Calculated properties

Crystal & Case & Functional & Remark & dNN(Gd–O) at q = +2 [Å] & off-center distance of the Gd dopant, charge state +2 [Å] & dNN(Gd–O) at q = 0 [Å] & off-center distance of the Gd dopant, charge state 0 [Å] \\
\hline
YAG (Al5O12Y3) & Gd_Al defect, on the 16a site with 6 O neighbours at a mean 1.92 Å & HSE & this charge state isn't settled & 2.15 & 0.12 & 2.21 & 0.00 \\